Q: What does revTPSS give for Ir5Rh3 (#123)?
A: The mean density of states in a window of roughly ±0.4 eV centred on EF is 1.103 states/eV per atom.

Q: What does mBEEF give for Pd substituting for Ti (11-fold site) in Ti (P6/mmm) (1 in 36)?
A: The mean density of states in a window of roughly ±0.4 eV centred on EF is 1.112 states/eV per atom.

Task: estimate the HSE06 result for Ti4CO5 (#2).
Answer: mean density of states in a window of roughly ±0.4 eV centred on EF 0.263 states/eV per atom

Q: What does r2SCAN+rVV10 give for WTiMo2Se8 (#44)?
A: The mean density of states in a window of roughly ±0.4 eV centred on EF is 0.289 states/eV per atom.

Q: What does GGA-PBEsol give for Hf replacing vanadium (13-fold site) in V2P (#62) (1 in 16)?
A: The mean density of states in a window of roughly ±0.4 eV centred on EF is 0.786 states/eV per atom.

Task: estimate the HSE06 result for AlNbCN (#156).
Answer: mean density of states in a window of roughly ±0.4 eV centred on EF 0.387 states/eV per atom

Task: estimate the AM05 result for Pt replacing Ag (14-fold site) in La4PdAg3 (#123) (1 in 12).
Answer: mean density of states in a window of roughly ±0.4 eV centred on EF 1.001 states/eV per atom

Q: What does HSE06 give for a neutral Ni-on-Cu antisite defect in SrNiCuSi (#187) (32-atom cell)?
A: The mean density of states in a window of roughly ±0.4 eV centred on EF is 0.390 states/eV per atom.

Q: What does N12 give for CdCu11As4S12Se4 (#8)?
A: The mean density of states in a window of roughly ±0.4 eV centred on EF is 0.300 states/eV per atom.

Task: estimate the r2SCAN+rVV10 result for Si replacing C in hexagonal WC (#187) (25% Si).
Answer: mean density of states in a window of roughly ±0.4 eV centred on EF 0.233 states/eV per atom

Q: What does r²SCAN give for Cd replacing Cu (site 3 of 3) in Cu2C3S3 (#2) (1 in 8) (remark: doubtful: the average over energy may be far from the value at the Fermi level itself, and can even change the other way)?
A: The mean density of states in a window of roughly ±0.4 eV centred on EF is 0.147 states/eV per atom.

Q: What does SCAN give for TiTaN (P3m1)?
A: The mean density of states in a window of roughly ±0.4 eV centred on EF is 0.293 states/eV per atom.

Q: What does r²SCAN give for the neutral N interstitial in Sr2Ca6IrPd (#225) (40-atom cell)?
A: The mean density of states in a window of roughly ±0.4 eV centred on EF is 0.658 states/eV per atom.

Q: What does LDA give for a neutral In vacancy in YNi4In (F-43m) (24-atom cell)?
A: The mean density of states in a window of roughly ±0.4 eV centred on EF is 0.856 states/eV per atom.

Task: estimate the GGA-PBEsol result for W5Mo2C7 (#187).
Answer: mean density of states in a window of roughly ±0.4 eV centred on EF 0.185 states/eV per atom

Task: estimate the r2SCAN+D3(BJ)-ATM result for a neutral Hf vacancy in LaHfRh2 (P4/mmm) (32-atom cell).
Answer: mean density of states in a window of roughly ±0.4 eV centred on EF 0.695 states/eV per atom

Task: estimate the HSE06 result for B replacing C (site 1 of 4) in ordered Si3.5Ge1.5C2 (#1) (1 in 8).
Answer: mean density of states in a window of roughly ±0.4 eV centred on EF 0.071 states/eV per atom

Q: What does SCAN+rVV10 give for a neutral Cu-on-Rh antisite defect in IrRhCuSi (#216) (32-atom cell) (remark: doubtful: the average over energy may be far from the value at the Fermi level itself, and can even change the other way)?
A: The mean density of states in a window of roughly ±0.4 eV centred on EF is 0.349 states/eV per atom.

Task: estimate the GGA-PBEsol result for Al replacing In (next to 4 N) in In4N3As (#8) (1 in 16).
Answer: mean density of states in a window of roughly ±0.4 eV centred on EF 0.100 states/eV per atom

Q: What does r2SCAN+D3(BJ)-ATM+SOC give for Tl replacing In (4-fold site) in MgSnIn4S8 (#160) (1 in 8)?
A: The mean density of states in a window of roughly ±0.4 eV centred on EF is 0.104 states/eV per atom.

Q: What does WC give for Au8Ga2Sb (#12) (remark: doubtful: the k-mesh, or the interpolation on it, may be too coarse)?
A: The mean density of states in a window of roughly ±0.4 eV centred on EF is 0.312 states/eV per atom.

Task: estimate the HSE06 result for Sr2Zn2GeSn (#187).
Answer: mean density of states in a window of roughly ±0.4 eV centred on EF 0.215 states/eV per atom

Q: What does r²SCAN give for Y6As2PS3 (#2)?
A: The mean density of states in a window of roughly ±0.4 eV centred on EF is 0.309 states/eV per atom.

Q: What does r²SCAN give for the neutral Rh vacancy in Hf3Rh2NiGa3 (#157) (27-atom cell)?
A: The mean density of states in a window of roughly ±0.4 eV centred on EF is 0.497 states/eV per atom.

Task: estimate the BEEF-vdW result for Mn2Fe2CoPd2Ni (#69).
Answer: mean density of states in a window of roughly ±0.4 eV centred on EF 1.049 states/eV per atom, spin polarisation near the Fermi level -43.45 % and maximum atom-resolved spin moment 3.399 Bohr magnetons

Q: What does r²SCAN give for Sn replacing Ti (site 1 of 2) in HfTi2VN4 (#99) (1 in 8) (remark: doubtful: the cells may be in different spin or electronic states, so their differences needn't come from the stated change)?
A: The mean density of states in a window of roughly ±0.4 eV centred on EF is 0.417 states/eV per atom.

Task: estimate the GGA-PBEsol result for the neutral Hf vacancy in HfNi6Sn (#123) (32-atom cell).
Answer: mean density of states in a window of roughly ±0.4 eV centred on EF 1.015 states/eV per atom, spin polarisation near the Fermi level -4.28 %, net spin magnetization integrated over the cell 0.723 Bohr magnetons and maximum atom-resolved spin moment 0.048 Bohr magnetons

Q: What does HSE06 give for a neutral Al interstitial in TaNi2Al3 (#123) (24-atom cell) (remark: doubtful: a label or description may not fit the structure that was computed)?
A: The mean density of states in a window of roughly ±0.4 eV centred on EF is 0.222 states/eV per atom.

Task: estimate the r2SCAN+D3(BJ)-ATM result for Mg replacing Ti in TiAu2 (#139) (11.1% Mg).
Answer: mean density of states in a window of roughly ±0.4 eV centred on EF 0.489 states/eV per atom, spin polarisation near the Fermi level 25.91 %, net spin magnetization integrated over the cell 2.614 Bohr magnetons and maximum atom-resolved spin moment 0.567 Bohr magnetons

Q: What does LDA give for Ni4AgPdSn8 (#12)?
A: The mean density of states in a window of roughly ±0.4 eV centred on EF is 0.376 states/eV per atom.

Q: What does rev-vdW-DF2 give for NiSi (#59)?
A: The mean density of states in a window of roughly ±0.4 eV centred on EF is 0.285 states/eV per atom.

Q: What does r²SCAN give for In replacing Sn in MgRhCuSn (#216) (12.5% In)?
A: The mean density of states in a window of roughly ±0.4 eV centred on EF is 0.397 states/eV per atom.